DFT results

compound & space group & method & result \\
\hline
TiScO & P4/nmm & r2SCAN & elongation of the equilibrium morphology 1; flatness of the crystal's equilibrium form 1.173; fraction of the Wulff shape covered by the predominant {hkl} family 46 %; area-weighted mean surface energy from the Wulff construction 1.38 J/m2; E$_{form}$ (5 nm NP) -1.956 eV per atom \\
Al$_8$Ir$_2$V & Immm & r2SCAN & ρ$_{calc}$ 6.60 g/cm^3; signed distance to the hull of all other phases (positive above) 10 meV/atom; E$_{coh}$ 4.97 eV per atom; DOS(E$_F$) 0.14 per eV per atom \\